crystal; case; method; remark; result
OH-terminated α-quartz SiO2(0001) with 9.7 geminal OH groups per nm²; ordered monolayer of the aminosilane C14H16F17NSi (O-H* + R-SiMe2(NMe2) → O-SiMe2R* + HNMe2, R = 1H,1H,2H,2H-perfluorodecyl), areal density 1.95 nm⁻², 2-molecule supercell; r²SCAN+rVV10 on rev-vdW-DF2 geometries; "this kind of calculation missed its lab check; such changes were mostly too negative"; work function shift ΔΦ on coating (vacuum-level step, excluding band bending) -0.20 eV
H2_ads → 2 H_ads on Mo(110) ((CH3)3CN precoverage = 1.7 nm⁻²); A = 1.75 nm²; r²SCAN+rVV10//rev-vdW-DF2; not checked against measurements; ΔE_rxn (species adsorbed separately) -1.27 eV
amorphous InGaZnO4; "O atom (neighbours Ga at 1.79 Å (which has 3 O), Zn at 1.94 Å (4 O), Zn at 1.95 Å (4 O); 3.01 Å from the defect) at an O vacancy (charge +1; the missing O was bonded to 2 Ga and 1 Zn; nearest metals Ga at 1.7 Å, Zn at 1.9 Å, In at 2.8 Å, Ga at 2.8 Å and In at 3.4 Å)"; r2SCAN; "a learned potential made the glass; this form is never the stable one in HSE06"; "s-orbital spin population in the atom's PAW sphere 0.005 electrons; l = 1 projected spin population in the atom's PAW augmentation sphere 0.065 electrons"
4H-CSi; pair made of a phosphorus substitutional on carbon and oxygen at an interstitial site, lowest-energy configuration for each charge state; HSE06; not checked against measurements; "relaxation volume of the defect with charge -1, electron chemical potential at the VBM 21.8 Å³; charge-state -1 relaxation volume, Fermi level pinned to the conduction band edge 21.4 Å³; sensitivity of the defect formation energy to biaxial tensile strain in the (001) plane, charge state -1, electron chemical potential at the VBM -523 meV/%; strain derivative of the defect formation energy for uniaxial stress along [100] (tensile strain positive), charge state -1, EF at the VBM, minimum over defect orientations -211 meV/%; maximum strain derivative of the defect formation energy over orientations, uniaxial tension along [100], charge state -1, Fermi level at the VBM -198 meV/%"
gaseous PtI2; -; ωB97M(2)//PBE0-D3(BJ); spin-orbit coupling is treated only roughly; energy of the broken-symmetry singlet relative to the triplet 19.3 kJ mol⁻¹
the (10-11)[1-210] symmetric tilt grain boundary in hcp Zr; -; PBEsol + Landauer transport; the same calculation in r2SCAN missed its lab check; "RA 2.37 fΩ m²; R̄ 56.3 %; specific Landauer conductance (per unit area) 0.2373 ×10¹⁵ S/m²"
Rh(111) with 1.0×10¹⁴ cm⁻² F adsorbed on the terrace; etch step *Rh + *F → RhF(g) (the Rh is an adatom, and takes F from the terrace), cell area 0.99 nm²; r²SCAN+rVV10; "r2SCAN+rVV10's magnetism here may be an artefact; the saddle may be that of another motion"; net Bader charge on the reacting F atom at the saddle point -0.64 e
bare, unpassivated (001) surface of the C54 polymorph of TiSi2; "surface Ti atom (bonded to H and 8 Si; level with the adsorbate-free surface's top heavy atom) beside reacted SiHMe3 (split into C3H9Si (on Si and Ti) and H (on Si and Ti)), areal coverage of 0.64 per square nanometer"; PBEsol ΔSCF on r²SCAN+rVV10 geometries; "its lab check passed, but had no case like this; the thin slab distorts; the surface is metastable, as it has a lower form; other products may be lower"; ΔEB(Ti 2p3/2) relative to the substrate line 0.45 eV